Calculated properties

At the r²SCAN+rVV10 level, C14H14I2N2O2Pt in P21/c shows a size of the O NMR quadrupolar coupling CQ of 11.4 MHz, a highest O NQR frequency of 3.35 MHz, an electric field gradient (EFG) Vzz at iodine nuclei of 61.3 ×10²¹ V/m², an EFG asymmetry parameter η at the I site of 0.08, a size of the I NMR quadrupolar coupling CQ of 1020 MHz and a highest I NQR frequency of 306 MHz.
At the r²SCAN+rVV10 shifted to the HSE06 gap level, the barium strontium europium chloride BaSr2Eu2Cl10 in I4/mmm shows a lowest photon energy with direct absorption coefficient α_dir ≥ 1 μm⁻¹ of 3.81 eV, a computed excess of the optical onset over the energy gap of 0.16 eV, a lowest photon energy with direct absorption coefficient α_dir ≥ 10 μm⁻¹ of 4.66 eV, an absorption coefficient at 589 nm from direct transitions of 0.00 per μm and an ideal solar conversion efficiency of a 0.5 micron thick PV cell without phonon-assisted absorption of 0.2 %.